* ordered Mo₀.₅W₀.₅S₁.₅Se₀.₅, atomically thin sheet: PBEsol mean NN distance 2.414 Å, vertical distance between the top and bottom atoms 3.282 Å, a 3.174 Å, b lattice parameter 5.495 Å, Mo-site bond length averaged over the 6 nearest neighbours 2.435 Å
* BaO₆PbRuSr (I-4, No. 82): MACE-MPA-0 (machine-learned potential) minimum optical phonon frequency ω_min at the Γ point (imaginary modes negative) -98.14 cm⁻¹